Calculated properties

Within r2SCAN+rVV10, BiPd3O4 (Pm-3n) is found to have a net spin moment of 0.00 Bohr magnetons per atom.
TiMnSr2O6 (P4/mmm, no. 123) was studied in r2SCAN+U, where its net spin moment equals 0.00 Bohr magnetons per atom.
Within r2SCAN+U, TiScMnO4 (C2/m, no. 12) is found to have a net spin moment of 0.00 Bohr magnetons per atom.
Within HSE06, Cu4SiAs3P5 (P1, no. 1) is found to have a net spin moment of 0.00 Bohr magnetons per atom.